DFT results

crystal & symmetry & method & result \\
\hline
CoAuSe$_2$ & P6$_3$/mmc, #194 & r²SCAN & average net Bader charge per Co atom 0.61 e; average net Bader charge per Au atom 0.04 e; average net Bader charge per Se atom -0.33 e \\
Sr$_3$FeSb$_2$O$_9$ & C2/m, #12 & r²SCAN+U & average net Bader charge per Sr atom 1.64 e; average net Bader charge per Fe atom 1.53 e; average net Bader charge per Sb atom 3.06 e; average net Bader charge per O atom -1.40 e \\
C13H19NO7 & P21 & r²SCAN+rVV10 & average net Bader charge per C atom 0.48 e; average net Bader charge per H atom 0.18 e; average net Bader charge per O atom -1.18 e; average net Bader charge per N atom -1.33 e \\
hexagonal WC & P-6m2 & r²SCAN & average net Bader charge per W atom 1.48 e; average net Bader charge per C atom -1.48 e \\
As$_2$Se$_2$S & R3m, #160 & r²SCAN+rVV10 & average net Bader charge per As atom 0.70 e; average net Bader charge per Se atom -0.42 e; average net Bader charge per S atom -0.56 e \\
Hf3IrAl3Ge2 & P-62m & r²SCAN & average net Bader charge per Hf atom 1.44 e; average net Bader charge per Ir atom -4.42 e; average net Bader charge per Al atom 1.67 e; average net Bader charge per Ge atom -2.45 e \\
Rb2YPaSe4 & P2/m & r²SCAN+rVV10 & average net Bader charge per Rb atom 0.78 e; average net Bader charge per Y atom 1.94 e; average net Bader charge per Pa atom 1.92 e; average net Bader charge per Se atom -1.35 e \\
Er$_2$Mo$_2$C$_3$ & C2/m, #12 & r²SCAN & average net Bader charge per Er atom 1.65 e; average net Bader charge per Mo atom 0.89 e; average net Bader charge per C atom -1.69 e \\